DFT results

GGA-PBEsol run on CdZnO2 in P3m1, no. 156, biaxial ε∥ = -0.75%, (0001) plane (remark: without LO-TO splitting) finished: top zone-centre optical mode = 543 cm^-1